DFT results

DFT (r2SCAN) predicts that Pb₉(ClO₄)₂F₁₆ (#148) has a r2SCAN band gap without spin-orbit coupling of 5.31 eV.
DFT (r2SCAN) gives Sc₆RuPd₅ (#65) a Drude plasma frequency of 5.27 eV, an rms electron group velocity at E_F of 5.69 ×10⁵ m/s, a ρλ of 10.5 ×10⁻¹⁶ Ω m², a minimum unscreened plasma frequency of 5.11 eV, a plasma frequency along the direction where it is highest of 5.44 eV and a figure of merit ρλ along the optimal transport axis of 10.0 ×10⁻¹⁶ Ω m².
r2SCAN+rVV10 gives Sr8Bi4OF2 (I4/mmm) a band-gap shift per unit pressure of -33.6 meV/GPa, a calculated change in band gap per unit volumetric strain of 1.46 eV, a calculated a_V (lowest direct gap) of 1.46 eV and a bulk modulus of 43.3 GPa.
DFT (r2SCAN) gives CuZn(SO₄)₂ (#12) an effective mass of electrons normal to the (100) plane of 6.4 m0 and a b-axis electron effective mass of 11 m0.